Computed values

1. non-crystalline SiO2 carrying 4.1 Si-CH3 moieties per nm², etch step (*O)3Si(CH3) + HF(g) + HF(g) → (*O)2SiF(CH3) + *OH + HF(g) (HF breaking the Si-O back bond, with a second HF as the proton's relay), initial coordination shell of the reacting Si: 3 O at 1.62, 1.64 and 1.67 Å plus 1 C at 1.85 Å, scissile bond 1.62 Å, supercell area 1.45 nm²: r2SCAN+rVV10 (remark: not checked against measurements; one patch of a glass that a learned potential made; one site of one small amorphous model) E(slab with both reactants co-adsorbed) − E(slab) − ΣE(isolated molecules) -0.95 eV, rxn energy (sep. reactants → sep. products, best site found) -2.14 eV
2. NH2/NH-terminated β-Si3N4(0001) (6.0 NH2/nm², 6.0 NH/nm²), etch step (*N)2(*NH)SnF + HF(g) + H2O(g) → (*N)2SnF2···*NH2 + H2O(g) (HF adding across the Sn-N back bond (to *NH), with H2O as the proton's relay; Sn in place of the reacting Si atom), simulation box with 1.50 nm² in-plane area: HSE06-D3(BJ)//r2SCAN+rVV10 with a ωB97M-V cluster correction (remark: not checked against measurements) E(slab with both reactants co-adsorbed) − E(slab) − ΣE(isolated molecules) -1.23 eV, energy of the separated products relative to the separated reactants -1.13 eV, energy of the adsorbed products relative to the separated reactants -1.58 eV, desorption energy of the gas-phase product 0.45 eV
3. Si(100)-(2×1), with one H on each dimer atom, etch step (*Si)SiF3 + HF(g) + NH3(g) → *SiH + NH3(g) + SiF4(g) (HF breaking the last Si-Si back bond, with NH3 as the proton's relay; once the site has reacted with 2 HF), 1.18 nm² cell: ωB97M-V//r2SCAN+rVV10 (remark: not checked against measurements) initial-state coadsorption energy E_coads for both molecules (negative values indicate binding) -0.91 eV, net reaction energy including product desorption, relative to the separated reactants -1.46 eV, reaction energy before product desorption, relative to the separated reactants -1.99 eV, desorption energy (E_des) of both product molecules 0.53 eV